Simulation summary

formula  space group  method  average electron effective mass [m0]
Y2Sc5AlN8  C222  SCAN  0.26